tetragonal Mn2NbC8N8 [P422, #89] by r²SCAN => density 1.66 g/cc, E_hull (compound itself excluded from the hull) 432 meV/atom, cohesive energy of the solid 5.75 eV atom⁻¹
hexagonal In2Pt3Eu [P6/mmm, #191] by GGA-PBE => density 12.66 g/cc, E_hull (compound itself excluded from the hull) 78 meV/atom, cohesive energy of the solid 4.51 eV atom⁻¹, electronic density of states at the Fermi level N(E_F) 0.47 per eV per atom